Simulation summary

- SiZr$_{2}$TiO$_{8}$ in Cmm2: WC calculated E$_{gap}$ 2.2 eV
- 1T-PtS$_{2}$, +1.12% [1$\bar{1}$00]/[0001] shear strain: GFN1-xTB (tight binding) (remark: doubtful: it relaxed to a cell whose proportions differ from the given one's by over 8%) lowest zone-centre optic mode frequency (negative when imaginary) -322.1 1/cm